According to r2SCAN+rVV10, a suspended 6-cation-layer-thick TiO2 membrane cut parallel to the (112) plane of anatase (I41/amd) (clean slab with optimized in-plane lattice vectors, areas as cleaved) (remark: this method missed its lab check) has a change from the bulk in the spacing between cation layers 1 and 2 (counted from the surface, mean of both faces) of -3.1 %, a change from the bulk in the spacing between cation layers 2 and 3 (counted from the surface, mean of both faces) of -1.1 % and a change from the bulk in the spacing between cation layers 3 and 4 (counted from the surface, mean of both faces) of -1.3 %.
At the dielectric-dependent range-separated hybrid r2SCAN level, C adsorbed on free-standing single-layer InSe shows a most stable charge with Fermi level in mid gap of 0.00 e, a highest stable charge of 1 e and a lowest stable charge of -1 e.
According to RPBE, interstitial fluorine at the Σ = 9 (221)[1-10] symmetrical tilt grain boundary in RuAl with the CsCl structure (one segregated atom for every 0.80 nm² of boundary) (remark: not checked against measurements) has a Rice-Wang change in the work of separation per solute atom (negative if embrittling) (solute at its most stable site on either fracture surface) of -2.59 eV.
At the HISS level, an interstitial copper atom (Cu(i)) in alpha-quartz silica in P3_221 (N↑ − N↓ equivalent to 0 μB at q = +1 and 1 μB at q = 0) (remark: one charge is never the lowest (negative U); one vibration describes it poorly; from an extrapolated curve; such values missed their lab check) shows a Huang Rhys factor (charge 0, from the geometry of charge +1) of 79.
According to LAK, hexagonal tungsten carbide (r2SCAN lattice parameters and atomic positions) has a mean Fermi velocity of 5.84 ×10⁵ m/s.
At the CCSD(T)//ωB97X-D3(BJ) level, the gas-phase dissociative ionization e⁻ + MoEtCl3 → MoCl3 + C2H5⁺ + 2 e⁻ (remark: not checked against measurements) shows a thermochemical threshold energy at 0 K of 10.30 eV.
According to ωB97X-D3(BJ), the reactant complex of the gas-phase ligand exchange InF3 + SiH3N(CH3)2 → In(N(CH3)2)F2 + SiH3F (singlet) has a In-F distance (bond that the reaction breaks) of 1.96 Å, a In-F Mayer bond order (bond that the reaction breaks) of 0.78, a Si-N distance (bond that the reaction breaks) of 1.80 Å, a Si-N Mayer bond order (bond that the reaction breaks) of 0.89, a In-N distance (bond that the reaction forms) of 2.23 Å and a In-N Mayer bond order (bond that the reaction forms) of 0.40.
At the scalar-relativistic Hartree-Fock level, an isolated pair of neutral Cu and Tc atoms (lowest electronic state found, relative to the separate atoms) (remark: not checked against measurements) shows an interaction energy (2.2 Å apart) of 0.834 eV.
At the RPBE level, cluster of 5 Al atoms on Ti(0001) (lowest-energy structure found, unreacted with the surface) (remark: the same calculation in r2SCAN+rVV10 missed its lab check; a larger cell may hold a lower, longer shape; the slab's magnetism may be an artefact) shows a binding energy per atom against isolated adatoms (positive if bound) of 0.26 eV, an energy to detach one atom as an isolated adatom of 0.44 eV, an energy per atom relative to the bulk metal of -0.36 eV, a binding energy per atom against free atoms (positive if bound) of 3.51 eV and an energy to split into adsorbed clusters of 3 and 2 atoms of 0.58 eV.
According to r2SCAN on r2SCAN+rVV10 geometries, a free-standing (010) film of 6 cation layers cut from monoclinic (P21/c) HfO2 (at -3% biaxial strain, bare) (remark: not checked against measurements) has a surface energy (mean of both faces, relative to the equally strained crystal) of 1.57 J/m2, an energy relative to the bulk monoclinic (P21/c) phase without strain of 476.7 meV per cation, an energy of the equally strained crystal that it was cut from relative to the bulk monoclinic (P21/c) phase without strain of 70.5 meV per cation and a magnitude of the difference between its faces' vacuum levels of 0.00 eV.
At the PBE0-D3(BJ) on r2SCAN+rVV10 geometries level, one H2 molecule in porous organosilicate glass (SiCOH) with two methyl groups to three Si (modelled as Si27C18O45H54) (at one cell's bottleneck, centred 2.78 Å from the nearest atom of the undisturbed glass, closest contact H to H 2.83 Å) (remark: not checked against measurements; the glass is a bond-switching model; a lower path may be missing) shows a barrier to permeation (highest point of the easiest path through the glass, relative to the free gas) of -0.07 eV and a barrier to diffusion (highest point of the easiest path through the glass, relative to the lowest site) of 0.05 eV.
At the r2SCAN+rVV10//rev-vdW-DF2 level, solid Hf(C14H24N)(C7H7) (C14H24N has SMILES Cc1c(C(C)(C)C)[n-]c(C(C)(C)C)c1C, C7H7 has SMILES C1=CC=C[CH-]C=C1) (molecular crystal, space group P212121, 4 formula units per primitive cell, hypothetical packing copied from the Zr analogue) (remark: the same calculation in rev-vdW-DF2 missed its lab check on differences between like compounds) shows a static sublimation energy (no vibrations) of 133.4 kJ/mol and a sublimation enthalpy at 298 K (estimated as the static energy minus 2RT) of 128.5 kJ/mol.
At the transition-state theory on rev-vdW-DF2//r2SCAN+rVV10 level, the reaction [C6H6N]* + AlMe3 → Me* + [C6H6N]AlMe2* (AlMe3 = trimethylaluminium) at a full inhibitor layer of aniline (bound by aniline → C6H6N* + ½ H2; 1.9 per nm²) on clean (0001) facet of Ru (surface cell area 1.57 nm², p = 10 Pa) (remark: not checked against measurements; a higher saddle may lie on the way; from a constrained structure, not a true saddle; with estimated vibrations) shows a log10 of the rate constant of the reaction from the adsorbed state in s⁻¹ (250 °C) of 9.6.
At the HSE06 level, the oxygen-phosphorus pair (O(N)–P(Si)) in beta-silicon nitride in P6_3/m (charge -1, spin 1/2, on the N site with 3 Si at a mean 1.73 Å, about C1 symmetry, nucleus: N with 2 Si at 1.73 to 1.74 Å and 1 P at 1.76 Å, 1.76 Å from the atom with the most spin) (remark: this charge is never the stable one) shows a net p spin on the atom (in its PAW sphere) of 0.023 electrons.
At the HSE06 + Boltzmann transport with a constant mean free path level, monoclinic Y5Ir2 in C2/c (structure optimized with r2SCAN, axes chosen so that a > c > b) (remark: not checked against measurements) shows a transverse orbital magnetoresistance Δρ/ρ (averaged over three axes, with field times mean free path at 100 T nm) of 4.5 %, a transverse orbital magnetoresistance Δρ/ρ (averaged over three axes, with field times mean free path at 1000 T nm) of 98 %, a longitudinal orbital magnetoresistance Δρ/ρ (averaged over three axes, with field times mean free path at 100 T nm) of 2.2 % and a longitudinal orbital magnetoresistance Δρ/ρ (averaged over three axes, with field times mean free path at 1000 T nm) of 35 %.
At the rev-vdW-DF2 level, atomic C adsorbed on Si-terminated Mo3Si(110) shows a shortest bond from adsorbate C to surface Si of 1.90 Å and a shortest bond from adsorbate C to surface Mo of 2.03 Å.
According to scalar-relativistic MP2, an isolated pair of neutral Be and In atoms (lowest electronic state found, head-on collision, by centre-of-mass energy) (remark: not checked against measurements) has a distance of closest approach (at 1000 eV) of 0.3658 Å and a distance of closest approach (at 3000 eV) of 0.228 Å.
At the HSE06-D3(BJ)//r2SCAN+rVV10 level, the etch reaction AlF3(s) + 2 NMe3(g) → AlF3(NMe3)2(g) of AlF3 (bulk) in R-3c (remark: only r2SCAN+rVV10 has a lab check's verdict) shows an overall reaction energy per atom removed of 0.20 eV.
According to HSE06, indium substituting for molybdenum (In(Mo)) in 3R-molybdenum disulphide has a distance from the In atom to its nearest neighbour, S (charge 0) of 2.56 Å, a displacement of the In atom from the lattice site (charge 0) of 0.02 Å, a distance from the In atom to its nearest neighbour, S (charge -1) of 2.54 Å, a displacement of the In atom from the lattice site (charge -1) of 0.03 Å, a distance from the In atom to its nearest neighbour, S (charge -2) of 2.53 Å and a displacement of the In atom from the lattice site (charge -2) of 0.02 Å.
At the r2SCAN level, GaAs (F-43m) with Zn replacing 3.7% of the Ga atoms (8.1×10²⁰ cm⁻³) (periodically repeated neutral dopants, lattice constants fixed at the undoped r2SCAN values, no SOC) (remark: the same calculation in HSE06 missed its lab check) shows a calculated change in the band gap (undoped host with as many holes in jellium) of 0.007 eV, a rise of the absorption edge (undoped host with as many holes in jellium) of 0.477 eV, an optical effective mass (undoped host with as many holes in jellium) of 0.415 m_e and a unscreened plasma energy (undoped host with as many holes in jellium) of 1.64 eV.
At the r2SCAN level, an O atom (bonded to 1 Ga and 2 Zn; 3.08 Å from the defect) at an O vacancy (charge +2; the missing O was bonded to 1 In and 2 Ga; nearest metals In at 2.1 Å, Ga at 2.6 Å, Ga at 2.6 Å, In at 3.3 Å and Zn at 3.4 Å) in low-density amorphous structure of InGaZnO4 at 5.53 grams per cubic centimetre (remark: such values missed their lab check; a learned potential made the glass) shows a quadrupole coupling C_Q of ¹⁷O of 5.60 MHz and a field-gradient asymmetry η of 0.71.
According to ωB97M-V/SMD//B3LYP-D4, the second transition state in the aqueous cleavage of the Si-O bond of Si(CH3)(OH)2-OSiH3 (a cluster model of a low-k organosilicate) by F⁻ with NH4⁺ (3 further explicit waters, etchant at 1 mol/L, its parts already together, associative path; at this point: Si-O breaks) has a Si-O Wiberg bond order (bond to the leaving group) of 0.23, an intrinsic atomic orbital charge on the central Si of 1.83 e and an intrinsic atomic orbital charge on the leaving O of -1.04 e.
According to LAK, B2 RhIn (r2SCAN lattice parameters and atomic positions) (remark: the lattice has imaginary phonons at 295 K in one or more functionals) has a mean Fermi velocity of 7.38 ×10⁵ m/s.
According to r2SCAN, wurtzite ZnO with Be on 8.33% of the cation sites ((0001) film at -3% biaxial strain, one quasi-random Zn44Be4O48 cell) (remark: the same calculation in r2SCAN+rVV10 missed its lab check) has an optical permittivity perpendicular to c of 4.10 and an optical permittivity along c of 4.33.
According to r2SCAN+rVV10, a 3-layer stack of BN in Ab Ca Ab stacking (site order: bottom to top, uppercase = anion) has a spacing between the facing atomic planes of layers 1 and 2 (from the bottom) of 3.278 Å and a spacing between the facing atomic planes of layers 2 and 3 (from the bottom) of 3.278 Å.
At the r2SCAN ΔSCF on r2SCAN+rVV10 geometries level, a surface W atom (bonded to 10 W, and to Hf of the adsorbate; level with the adsorbate-free surface's top heavy atom) beside the adsorbed product of the step HfCl4 → HfCl3* + Cl* on bare W(110) (coverage 0.88 per nm²) (remark: its lab check passed, but had no case like this; the product may have lower forms) shows a core-level W 4f7/2 binding energy (from the Fermi level, calibrated to one measured line) of 30.86 eV, a core-level W 4f7/2 binding-energy shift (relative to the substrate's own line) of -0.53 eV, an initial-state part of the W 4f7/2 shift (relative to the substrate's own line) of -0.47 eV and a final-state (screening) part of the W 4f7/2 shift (relative to the substrate's own line) of -0.06 eV.
According to PBEsol on HSE06 geometries, the arsenic-vacancy pair (As(N)–V(N)) in wurtzite gallium nitride in P6_3mc (charge 0, spin 1/2, about Cs symmetry, nucleus: Ga with 3 N at 1.94 to 1.99 Å, with the most spin, mean of 2 alike) has a quadrupole coupling eQVzz/h of ⁶⁹Ga of 27.5 MHz and a net spin on the atom (in its Voronoi cell) of 0.153 electrons.
According to HSE06 on r2SCAN geometries, a Zn atom (bonded to 4 O; 2.87 Å from the defect) at interstitial H (charge -1; as H on metal; nearest metals Zn at 1.7 Å, Zn at 1.8 Å, Ga at 2.2 Å, Zn at 2.9 Å and Zn at 3.1 Å) in amorphous multicomponent oxide with In, Ga and Zn cations in a mole ratio of 1:1:2 (remark: such values missed their lab check; a learned potential made the glass; usually not the lowest form at this charge; includes a lasting rearrangement of the glass; the sign means little, as η is near 1) has a quadrupole coupling C_Q of ⁶⁷Zn of -22.6 MHz.
At the ωB97M-V//ωB97X-D3(BJ) level, the gas-phase dissociation Ru(OAc)3⁺ → Ru(OAc)2 + OAc⁺ (rearranged) (remark: not checked against measurements) shows a dissociation energy at 0 K of 2.74 eV.
At the PBE0-D3(BJ)/SMD//B3LYP-D4 level, Si–N bond cleavage by HF together with H3O⁺ in the silicon nitride cluster model Si(NH2)(OH)2-NH2 in aqueous solution (associative mechanism, 3 additional explicit waters, preformed etchant complex at 1 mol/L) (remark: this method missed its lab check) shows a Gibbs energy of the reactant complex relative to the separated reactants (25 °C) of -28.4 kJ/mol, a Gibbs energy of the first transition state relative to the separated reactants (Si-O forms, 25 °C) of -11.5 kJ/mol, a Gibbs energy of the first intermediate relative to the separated reactants (adduct, 25 °C) of -38.9 kJ/mol, a Gibbs energy of the second transition state relative to the separated reactants (2 H transfers, 25 °C) of -30.8 kJ/mol, a Gibbs energy of the second intermediate relative to the separated reactants (adduct, 25 °C) of -87.9 kJ/mol and a Gibbs energy of the third transition state relative to the separated reactants (Si-F forms and 3 H transfers, 25 °C) of -39.5 kJ/mol.
According to r2SCAN, an O atom (bonded to 2 In, 1 Ga and 1 Zn; 3.41 Å from the defect) at an O vacancy (charge 0; the missing O was bonded to 1 In, 1 Ga and 2 Zn; nearest metals In at 1.5 Å, Ga at 1.8 Å, Zn at 1.8 Å, Zn at 2.8 Å and Ga at 3.7 Å) in amorphous multicomponent oxide with In, Ga and Zn cations in a mole ratio of 2:1:1 (remark: such values missed their lab check; a learned potential made the glass) has a quadrupole coupling C_Q of ¹⁷O of -2.67 MHz and a field-gradient asymmetry η of 0.81.
At the binary-encounter-Bethe (BEB) theory on Hartree-Fock orbitals with an ωB97M-V threshold level, gaseous WOF4 (name: tetrafluorooxotungsten) (remark: not checked against measurements; Hartree-Fock's electronic state may differ from DFT's) shows a peak total electron-impact ionization cross section of 8.11 Å² and an electron energy at the peak of the ionization cross section of 122 eV.